crystal	space group	theory	electronic mean free path ℓ at T = 300 K [nm]
vanadium chromium aluminum boride (VCrAlB2)	Cmcm	phonons alone in PBEsol, at 300 K	5.0
vanadium gold nitride (V2Au3N)	P-3m1	phonons alone in PBEsol, at 300 K	8.9
Y5SeS4	I4/m	phonons alone in PBEsol, at 300 K	4.8
zirconium germanide (Zr2Ge)	I4/mcm	phonons alone in PBEsol, at 300 K	8.9
titanium mercury boride (Ti5HgB8)	P-6m2	phonons alone in PBEsol, at 300 K	23.3
CsCl-type ruthenium monosilicide	-	phonons alone in PBEsol, at 300 K	44.6
scandium copper nitride (Sc2CuN)	P4/mmm	phonons alone in PBEsol, at 300 K	8.4
ScMg3B8	P6/mmm	phonons alone in PBEsol, at 300 K	21.4
cobalt nickel silicide (CoNi3Si8)	C2/m	phonons alone in PBEsol, at 300 K	23.2
Sc3SiSe2	Immm	phonons alone in PBEsol, at 300 K	10.3
Ru6Ag5Zn2Al2Ge3	P4/mmm	phonons alone in PBEsol, at 300 K	11.1
erbium nickel phosphide (ErNi2P2)	I4/mmm	phonons alone in r2SCAN, at 300 K	10.3
magnesium titanium aluminum boride (Mg2TiAlB8)	P6/mmm	phonons alone in PBEsol, at 300 K	24.6
Ti3B2C2	R-3m	phonons alone in PBEsol, at 300 K	33.5
Ti3CN2	Immm	phonons alone in PBEsol, at 300 K	6.2
Fe4AlSi3	Im-3m	phonons alone in PBEsol, at 300 K	21.6